Simulation summary

Sc₄SnC₂Se in #187 by DFT-PBEsol -> bulk modulus 108 GPa
Ba₂CrO₃F in #129, (100) face, 3.9 Å film by HISS -> largest spin moment on one atom 2.471 μB
Pt₃Zn₂O₈ in #12 by DFT (r2SCAN) -> mean electron effective mass 0.97 electron masses
YInGaN3 in P21 by DFT-PBEsol (remark: without LO-TO splitting) -> highest zone-center phonon frequency 634 cm⁻¹
ordered TaSe₁.₇₅S₀.₂₅ in #8 by rev-vdW-DF2 (remark: doubtful: it includes the strain energy of another functional's geometry) -> formation energy -0.85 eV per atom
Lu₂TiSiO₇ in #8 by DD-RSH-CAM -> calculated widest gap near the Fermi level 8.037 eV, calculated gap between filled and empty levels 8.037 eV
MgCd₂SSe₂ in #156, (11-20) face, 9.7 Å film by DFT (r2SCAN) -> ionization potential 5.08 eV
BaO6Br2 in C2/c by r2SCAN+D4 -> calculated widest gap near the Fermi level 4.854 eV, calculated gap between filled and empty levels 4.854 eV